Computed values

crystal & symmetry & system & theory & result \\
\hline
Ba6SSe3Te2 & C2/m & (100) biaxial strain, ε = -2.4% & HSE & maximum first-shell bond length around barium 3.487 Å; strain component in the direction normal to (100) 0.838 % \\
barium gadolinium selenide BaGd2Se3 & C2/m & (100) biaxial strain, ε = +0.8% & GGA-PBEsol & maximum first-shell bond length around barium 3.203 Å; strain component in the direction normal to (100) -0.735 % \\
barium gallium selenide BaGa2Se4 & Cccm & - & r²SCAN & maximum first-shell bond length around barium 3.412 Å \\
barium tin oxide Ba3Sn2O7 & Cmmm & (100) biaxial strain, ε = -0.8% & HSE & maximum first-shell bond length around barium 2.927 Å \\
Ba2WO5 & Pnma & - & HSE & maximum first-shell bond length around barium 2.998 Å \\
Ba3Au4In2 & C2/m & -1.6% uniaxial strain along [010] & r²SCAN & maximum first-shell bond length around barium 4.058 Å; average strain perpendicular to the loading direction 0.778 % \\
barium ruthenium germanide BaRu2Ge2 & Fddd & pressurized to 6 GPa & r²SCAN & maximum first-shell bond length around barium 3.629 Å; volumetric strain -5.298 % \\
barium calcium ruthenium oxide BaCaRu2O6 & Pmn2_1 & pressurized to 5 GPa & r²SCAN & maximum first-shell bond length around barium 2.999 Å; volumetric strain -2.500 % \\